When BaMn2P2O (space group P4/mmm) is calculated with DFT (LDA), the calculated VBM–CBM gap is 0.0 eV.
We ran vdW-DF2 on K2MgSnTe4 (space group I-42m) and found that its volume per atom is 38 Å^3/atom.
We ran r2SCAN+D3(BJ)-ATM on YNaO2 (space group C2/m) and found that its static ε_r is 13.
When LiAg2NbS4 (space group P-42m) is calculated with PBE0, the volume per atom is 28 Å^3/atom.
When Hf3Zn2Sn (space group P4/mmm) is calculated with DFT (PBEsol), the K_0 is 115 GPa.
When AlB2As2Sb (space group Imm2) is calculated with DFT (PBEsol) (remark: without LO-TO splitting), the highest Γ-point phonon frequency is 640 cm⁻¹.
When Sr4SeSBr4 (space group C2/m) is calculated with vdW-DF3-opt2, the volume per atom is 33 Å^3/atom.
When InGaNSb (space group Pm) is calculated with DFT (PBEsol) (remark: doubtful), the N(E) within ~0.2 eV of E_F is 0.193 states/eV per atom.
When Cd4Hg2S4TeSe (space group P1) (+3% biaxial strain in the (001) plane) is calculated with hybrid DFT (HSE06), the calculated VBM–CBM gap is 1.0 eV.
We ran hybrid DFT (HSE06) on Rb2TeS2 (space group Cmc21) (+1% biaxial strain in the (001) plane) and found that its calculated VBM–CBM gap is 2.0 eV.
When RbSrSb (space group P4/nmm) is calculated with DFT (r2SCAN), the calculated smallest direct gap is 1.712 eV.
When FrAgCu2Te2 (space group C2/m) is calculated with r2SCAN+D3(BJ)-ATM, the mean clamped-ion dielectric constant is 5.447 and the directionally averaged long-wavelength refractive index is 2.334.
We ran DFT (PBEsol) on CaCuGa2Si (space group Imm2) and found that its lowest ω_opt(Γ) (< 0 if imaginary) is 61.14 cm⁻¹, its λ_ep is 0.283 and its average distance an electron travels between collisions at room temperature is 14.26 nm.
When VSn2I6 (space group C2/m) is calculated with PBEsol+SOC, the total magnetic moment per atom is 0.3 μB/atom.
When Ba2LiAuAs2 (space group P-6m2) ((10-10)-plane biaxial strain: +2%, cell clamped out of plane) is calculated with hybrid DFT (HSE06), the strain energy is 6.907 meV per atom and the mean biaxial stress (tension positive) is 1.944 GPa.
We ran hybrid DFT (HSE06) on RbVI3 (space group P63/mmc) (remark: not the ground state; without LO-TO splitting) and found that its highest Γ-point phonon frequency is 228 cm⁻¹.